Computed values

compound	symmetry	case	theory	result
Rb2PuSe3	C2/m	-	HSE06 hybrid DFT	calculated bandgap energy 1.2 eV
W2OsB2	Pnnm	(1 1 0)-oriented surface	r2SCAN meta-GGA	surface energy γ 3.0 J/m²
MgSnAsP	I2_12_12_1	-	r²SCAN+rVV10	atomic volume 26 Å^3/atom
Sc5Se6	C2/m	-	r²SCAN with the coupling to phonons	Sommerfeld constant γ from r2SCAN 17.30 mJ/(mol K²)